With TASK, we obtain for Mg2Cd3S3Te2 (R3m) an electron effective mass of 0.27 m₀.
As measured, unstrained CuAlS2 (I-42d) has an electron mass of 0.12 m_e (single crystal, exciton reflectivity analysis). With DFT-r2SCAN, we obtain for chalcopyrite CuAlS2 (I-42d) (under biaxial strain of -0.5% in the (001) plane) an electron effective mass of 0.30 m₀.
With DFT-HSE06, we obtain for SnGeSSe (Pm) an electron effective mass of 0.29 m₀.
With MS-PBEl, we obtain for SnHg3Se4 (I-42m) (remark: doubtful: the gap is so narrow that the bands may be inverted) an electron effective mass of 0.24 m₀.
Calculations on Cd3ZnTe4 (P-43m) with DFT-HSE06 yield an electron effective mass of 0.11 m₀.
In the lab, ZnTe (cubic (Td), F-43m) shows an electron mass of 0.12 m_e (single crystal). Calculations on wurtzite ZnTe with DFT-PBEsol yield an electron effective mass of 0.09 m₀.
With DFT-r2SCAN, we obtain for Cd2Sn2SiO8 (C2/m) (at 10 GPa) (remark: doubtful: the cells may differ in a second way, such as a distortion that only some of them made, so their differences needn't come from the stated change) an electron effective mass of 0.25 m₀.
With AK13, we obtain for YGaF6 (Fm-3m) an electron effective mass of 0.72 m₀.
With r2SCAN+D3(BJ)-ATM, we obtain for C4H9NO4Se (Pc) (at p = 1.5 GPa) (remark: doubtful) an electron effective mass of 2.12 m₀.
With r2SCAN+D4, we obtain for C8H4As2 (P21/c) (at p = 4 GPa) an electron effective mass of 0.57 m₀.
Calculations on Zn3Se2Te (P3m1) with DFT-HSE06 yield an electron effective mass of 0.13 m₀.
With optB88-vdW, we obtain for CuPbSeF (P4/nmm) (remark: doubtful) an electron effective mass of 0.29 m₀.
With r2SCAN-L, we obtain for CaLu2O4 (Fd-3m) an electron effective mass of 0.41 m₀.
With SCAN+rVV10, we obtain for C22H32Te4 (P-1) an electron effective mass of 2.36 m₀.
Calculations on C10H8Br2Cl2N2Pd (P-1) (at p = 2 GPa) with DFT (LDA) (remark: doubtful) yield an electron effective mass of 5.26 m₀.
Calculations on RuAsSe (P21) with DFT-r2SCAN (remark: doubtful) yield an electron effective mass of 0.73 m₀.
Calculations on CaIn2SnO6 (R-3) with DFT-HSE06 yield an electron effective mass of 0.33 m₀.
Calculations on Cd4MgSTe4 (R3m) with HISS yield an electron effective mass of 0.18 m₀.
Calculations on GaAl4P2As3 (R3m) with PBEsol+D3 yield an electron effective mass of 0.33 m₀.
Calculations on Sb2OS2 (C2/m) with HSE06+D3 yield an electron effective mass of 0.41 m₀.
Calculations on ScC3O6H3 (R3m) with SCAN yield an electron effective mass of 1.19 m₀.
With DFT-PBEsol, we obtain for KTlO (C2/m) (-0.8% uniaxial strain along [100]) an electron effective mass of 0.38 m₀.
With HSE06+D3, we obtain for dry ice (CO2) (at p = 2 GPa) an electron effective mass of 0.71 m₀.
With SCAN, we obtain for CsBiF4 (C2) (remark: doubtful) an electron effective mass of 1.40 m₀.
With DFT (LDA), we obtain for RbAu2As (Cmcm) an electron effective mass of 0.19 m₀.
With HSE06+D3, we obtain for GaS (R-3m) (+2% biaxial strain in the (10-10) plane, other dimensions held) an electron effective mass of 0.23 m₀.
Calculations on monoclinic benzene (C6H6) (under biaxial strain of +1.5% in the (001) plane) with optB88-vdW yield an electron effective mass of 1.53 m₀.
With DFT-r2SCAN, we obtain for 2H-WSe2 (P63/mmc) (+1.12% shear, axes [11-20] and [1-100]) (remark: doubtful) an electron effective mass of 0.51 m₀.
With r2SCAN+rVV10, we obtain for YCrO3 (Pnma) (+0.8% axial strain in the [100] direction) (remark: not the ground state; doubtful: the result may have an error that comes from the set-up or the analysis) an electron effective mass of 1.61 m₀.
Calculations on Zr3TiO8 (I-42m) with HLE17 yield an electron effective mass of 3.36 m₀.
Calculations on LaBiH2I4 (C2/m) with HSE06+D3(BJ) yield an electron effective mass of 0.52 m₀.
Calculations on 1T-SnS2 with r2SCAN+D3(BJ) yield an electron effective mass of 0.43 m₀.